DFT results

Crystal & Space group & System & Theory & Result \\
\hline
In$_2$Sc$_2$YN$_5$ & R3m, rhombohedral & - & HSEsol & calculated smallest direct gap 2.773 eV \\
ScAgAlSn & Pmmm & - & DFT-PBEsol & density of states within about 0.2 eV of the Fermi level 0.332 states/eV per atom; mean Fermi velocity 7.315 10⁵ m/s; shear modulus (Hill average) 46.27 GPa; Young's modulus (Hill average) 118.3 GPa; Poisson's ratio (Hill average) 0.278; longitudinal speed of sound in a polycrystal 4.795 km/s \\
Al$_3$Ga$_5$Se$_5$S$_3$ & P3m1, trigonal & +1.5% uniaxial strain along [1-100] & HSE06+D3 & mean transverse strain -0.285 % \\
C$_{16}$H$_4$Cl$_4$N$_4$ & P$\bar{1}$, triclinic & at 1.5 GPa & HSE06+D3 & lattice constant a 5.664 Å; lattice constant b 6.124 Å; lattice constant c 10.01 Å; density 1.972 g/cm³; mean distance to the nearest neighbour 1.312 Å; shortest distance from Cl to its first shell of neighbours 1.700 Å \\